Compound  Symmetry  Case  Method  Remark  Result
CaMgAl4  F-43m  calcium-site yttrium, 1 in 8  HSE06 hybrid DFT  doubtful  density of states within about 0.4 eV of the Fermi level 0.462 states/eV per atom
Mg2TiAu3  P4/mmm  (101) surface, 6.0 Å film  TM  -  magnetic moment 0.2 μB/atom
Ga4Al3P7  R3  -  HSE06 hybrid DFT  -  calculated widest gap near the Fermi level 2.295 eV; calculated gap between filled and empty levels 2.295 eV
TiNbCN  I41md  (110)-oriented surface, 6.1 Å film  HSE06 hybrid DFT  -  work function 3.7 eV